Compound; Symmetry; Case; Method; Remark; Fermi contact contribution to the ⁵¹V hyperfine coupling [MHz]; Axial anisotropy (A∥ − A_iso)/2 of the ⁵¹V hyperfine tensor [MHz]
4H-silicon carbide; -; pair made of vanadium replacing Si and Cl replacing C, 4H polytype, charge +1, spin 3/2, on the quasi-cubic site of C and the quasi-cubic site of Si, about Cs symmetry, nucleus: V with 4 C at 1.98 to 2.43 Å and 1 Cl at 2.35 Å, part of the defect and with the most spin; DFT-HSE06; "transition-metal guests' couplings missed their lab check; the orbital term is left out, and may be large"; -69.4; 28.2
bixbyite indium oxide; Ia-3, #206; vanadium replacing In, charge +1, spin 1/2, on the In site with 6 O at a mean 2.19 Å, about C2 symmetry, nucleus: V with 6 O at 1.88 to 2.19 Å, part of the defect and with the most spin; r²SCAN on HSE06 geometries; "transition-metal guests' couplings missed their lab check; the orbital term is left out, and may be large"; -98.0; -98.5
tetragonal SrTiO3; I4/mcm; vanadium (V, which isn't a vacancy) on Ti's site, charge 0, spin 1/2, about C1 symmetry, nucleus: V with 6 O at 1.75 to 2.02 Å, part of the defect and with the most spin; PBEsol on HSE06 geometries; "transition-metal guests' couplings missed their lab check; some of the distortion may be the host's own; the orbital term is left out, and may be large"; -90.6; -78.5